DFT results

Crystal	System	Method	Remark	Energetically most favourable coverage on a per-molecule basis, of 2.29 and 3.44 [molecules/nm²]
bare monoclinic HfO2(-111) substrate	ordered monolayer of the carboxylic acid C7H5F9O2 (R-COOH → RCOO* + H*, R = 1H,1H,2H,2H-perfluorohexyl, H* on a surface anion)	r2SCAN+rVV10 on rev-vdW-DF2 geometries	this kind of calculation missed its lab check	2.29